Computed values

Crystal  Space group  Method  Ionisation energy [eV]  experiment
wurtzite gallium monoarsenide (10-10) surface  -  r2SCAN+rVV10  5.09  GaAs (F-43m): ionisation energy = 5.4 eV
PbBiZrNbO7 (1 0 0) surface  P4_1  r²SCAN  6.13  -